Formula	Space group	System	Functional	Result
Zr3Fe4Sb2	P-62m	+1.5% uniaxial strain along [11-20]	DFT (PBEsol)	mean lateral strain ε_lat -0.457 %
CoNi2Si6	P-3m1	-	DFT (PBE)	V/N 13 A^3/atom